We ran r²SCAN on NbRuTa (I4mm) and found that its cell volume per atom is 17 Å³ per atom.

We ran optB86b-vdW on ordered Ba₀.₅Sr₀.₅F (R3̄m) (-1.5% biaxial strain in the (0001) plane) and found that its cell volume per atom is 27 Å³ per atom.